compound	space group	system	theory	remark	γ_surf [J/m²]
ScTiNi	Pnma	(001) surface, 7.3 Å film	PET-OMat-S (machine-learned potential)	-	1.58
SnSeTe(110) surface	#12	7.6 Å slab	HSE06	doubtful: it includes the strain energy of another functional's geometry	0.21